Calculated properties

CdTeO$_{2}$F$_{2}$ in P2/c by r²SCAN → atomic volume 16.5 A^3/atom
CuYBaO$_{3}$ in C2/c by r²SCAN → atomic volume 17.7 A^3/atom
Fe$_{4}$CaN$_{4}$ in I4/m by r²SCAN → highest magnetic moment on any atom 3.05 μB, μ_0M_s 0.00 T, energy by which FM order is favored over the best competing order -331.1 meV per magnetic atom
CoO in P4$_{2}$/mmc by HSE → HSE06-calculated average altermagnetic (AM) splitting of opposite-spin bands 0.373 eV
Ga2IrO5 in P-1 by r²SCAN → highest magnetic moment on any atom 0.42 μB, μ_0M_s 0.00 T, energy by which FM order is favored over the best competing order -13 meV per magnetic atom
VNb$_{4}$N$_{6}$ in P$\bar{6}$c2 by r²SCAN → highest magnetic moment on any atom 1.12 μB, μ_0M_s 0.11 T, abs(P(E$_{F}$)) 69 %, energy by which FM order is favored over the best competing order 19 meV per magnetic atom
Ge$_{2}$SiP$_{4}$ in Pnnm by r2SCAN+rVV10 → ρ$_{calc}$ 3.20 g/cm³, E$_{hull}$ (compound itself excluded from the hull) 43 meV per atom, cohesive energy 3.92 eV per atom
(310)-oriented Cu$_{8}$O$_{11}$ surface in Fdd2 by r²SCAN → specific surface energy 1.62 J/m^2